When NbIrZn [P-62m] is calculated with vdW-DF-C09 (remark: doubtful: it includes the strain energy of another functional's geometry), the formation energy is -0.41 eV per atom.
We ran DFT-PBEsol on CaMgNb2B8 [Immm] and found that its formation energy is -0.55 eV per atom.